Computed values

CH3C(CH2)O_ads on tungsten (110)
functional: rev-vdW-DF2
shortest adsorbate-to-substrate C–W bond distance: 2.30 Å
shortest adsorbate-to-substrate H–W bond distance: 2.14 Å
shortest adsorbate-to-substrate O–W bond distance: 2.14 Å
longest C-H bond length in the adsorbate: 1.14 Å
longest carbon-carbon bond length in the adsorbate: 1.50 Å
intra-adsorbate C–O bond length: 1.42 Å